Computed values

At the LDA level, LaZnPb (P6₃mc) shows a computed band gap of 0.00 eV. At the r2SCAN+D3(BJ) level, C₃₄H₄₄ (P1̄) (remark: doubtful: the cell isn't fully relaxed) shows a computed band gap of 1.62 eV. According to HSE06+D3(BJ), Hf₂ZrNbS₈ (P3m1) (at p = 6 GPa) has a computed band gap of 0.00 eV. According to WC, B19 VPt (Pmma) has a computed band gap of 0.00 eV.